DFT results

DFT-r2SCAN gives YMg6Ni6 (Immm) a plasma frequency ωp of 3.66 eV, a Fermi-surface rms average of vF of 3.98 ×10⁵ m/s, a product of resistivity and mean free path of 15.9 ×10⁻¹⁶ Ω m², a lowest plasma frequency ωp of 2.96 eV, a plasma frequency along the direction where it is highest of 4.71 eV and a resistivity × MFP along the best axis of 10.4 ×10⁻¹⁶ Ω m². r²SCAN+U gives CeIn2GaCl6 (P2_1/c) an onset of opposite-spin states below the top of the valence band of 0.68 eV and an absolute difference between majority- and minority-spin CBM energies of 0.72 eV. DFT-r2SCAN gives Y8C3NSe4 (R-3m) a heat of formation of -1.56 eV per atom. DFT-r2SCAN predicts that CuWO4 (P-1) has an elastic tensor component C11 of 116 GPa, an elastic tensor component C12 of 61.7 GPa, an elastic tensor component C13 of 31.7 GPa, an elastic tensor component C22 of 226 GPa, an elastic tensor component C23 of 83.1 GPa and an elastic tensor component C33 of 182 GPa. DFT-r2SCAN gives Y2NiAuGa4 (Amm2) a heat of formation of -0.70 eV per atom. DFT-r2SCAN predicts that Y2RhSi3 (Fmmm) has a shear modulus of 71.1 GPa, an E of 176 GPa, a ν of 0.24, a crystal density of 5.24 g/cm3, a bulk modulus of 108 GPa and a universal anisotropy of 0.44. DFT-r2SCAN predicts that Ca3Ag2Au (P4/mmm) has an ε1 at 633 nm of -7.6 and an imaginary part of the relative permittivity at 633 nm of 7.7. DFT-r2SCAN predicts that Cs3AcAs2O6 (P-3m1) has an As 4s orbital occupancy per atom of 1.2, a mean energy of the filled arsenic 4s states measured from the valence band edge of -7.19 eV, an As 4p orbital occupancy per atom of 1.9, a mean energy of the filled arsenic 4p states measured from the valence band edge of -3.47 eV, an O 2p orbital occupancy per atom of 4.9 and a mean energy of the filled oxygen 2p states measured from the valence band edge of -2.40 eV. r²SCAN+U predicts that CaMoF5 (C2/c) has an electron effective mass along the c axis of 0.53 mₑ, an electron effective mass along the b axis of 4.6 mₑ and an electron effective mass perpendicular to the bc plane of 32 mₑ. r²SCAN+rVV10 gives Rb3AlCl6 (P21/c) a Bader volume averaged over Rb sites of 28.2 Å³, a Bader volume averaged over Al sites of 4.2 Å³ and a Bader volume averaged over Cl sites of 34.0 Å³. r²SCAN+rVV10 gives SrCu2Sb2O4Se2 (I4/mmm) an ε″ (interband, 3 eV) of 2.8 and an ε″ (interband, 5 eV) of 5.1. DFT-r2SCAN predicts that thiospinel Ni2CoS4 has a net spin moment of 0.10 Bohr magnetons per atom. DFT-r2SCAN gives Fe2Al (C2/m) a Fe 3d PDOS at EF (states/eV/Fe atom) of 0.54 and an Al 3p PDOS at EF (states/eV/Al atom) of 0.19. r²SCAN+U gives Sr2MnTaO6 (C2/m) (remark: Some of its fitted couplings may be false, so none of these values can be relied on) a paramagnetic Curie temperature θp of -47 K. DFT-r2SCAN predicts that SrZn2Sn2 (P4/nmm) has a Bader volume averaged over Sr sites of 20.7 Å³, a Bader volume averaged over Zn sites of 19.6 Å³ and a Bader volume averaged over Sn sites of 31.0 Å³. DFT-r2SCAN gives BaCa2Mg2Ga2 (R-3m) a principal EFG component Vzz at the Ga site of 1.89 ×10²¹ V/m², an EFG asymmetry (Ga) of 0.00, a magnitude of the Ga quadrupole coupling constant of 7.81 MHz and a highest-frequency Ga NQR line of 3.91 MHz.